{"compound": "Ru5W3", "space_group": "P-6m2, No. 187", "method": "DFT-PBEsol", "remark": "without LO-TO splitting", "highest-frequency Γ mode without LO–TO splitting [cm⁻¹]": 231}
{"compound": "ZrS2Br2", "space_group": "C2/m, No. 12", "system": "biaxially strained by +2% in the (001) plane", "method": "r2SCAN+D3(BJ)", "remark": "without LO-TO splitting", "highest-frequency Γ mode without LO–TO splitting [cm⁻¹]": 555}
{"compound": "AsTe3", "space_group": "Pmmm, No. 47", "system": "at the lattice parameters of SbTe3", "method": "DFT-PBEsol", "remark": "without LO-TO splitting", "highest-frequency Γ mode without LO–TO splitting [cm⁻¹]": 148}
{"compound": "Cd2MgSe2Te", "space_group": "Imm2, No. 44", "method": "DFT-HSE06", "remark": "without LO-TO splitting", "highest-frequency Γ mode without LO–TO splitting [cm⁻¹]": 275}